First-principles data

4H-silicon carbide, neutral Ag in an interstitial position, 72-atom host supercell, chemical potentials taken from the elemental phases
functional: MACE-MPA-0 (machine-learned potential)
formation energy: 8.92 eV

rhombohedral Zr₂V₃Cr in R3̄m
functional: vdW-DF2
density of states within about 0.4 eV of the Fermi level: 1.380 states/eV per atom

hexagonal HfTe(112̄0) surface in P6̄m2, d_slab = 5.5 Å
functional: HSEsol
density of states within about 0.2 eV of the Fermi level: 0.532 states/eV per atom

cubic Mg₂AuAg(110) surface in Fm3̄m, d_slab = 9.2 Å
functional: TM
density of states within about 0.2 eV of the Fermi level: 0.385 states/eV per atom

tetragonal TaMo₂₃Ir₈ in I4̄m2
functional: HSE06
density of states within about 0.4 eV of the Fermi level: 0.835 states/eV per atom

Ta2Te3 in P21/m
functional: SCAN+rVV10
density of states within about 0.2 eV of the Fermi level: 0.346 states/eV per atom

TaNiSi in Pnma
functional: r2SCAN
lattice constant a: 6.181 Å
lattice constant b: 3.667 Å
lattice constant c: 7.013 Å
density: 11.19 g/cm³
mean distance to the nearest neighbour: 2.393 Å
shortest distance between two atoms: 2.277 Å

Pt5Al in P4/mmm
functional: r2SCAN
volume: 14.9 Å³/atom